perovskite BaZrS3 by GGA-PBE -> volume 25.2 Å³ per atom
NaCu4FeO8 (space group F-43m, no. 216) by r²SCAN -> volume 10.4 Å³ per atom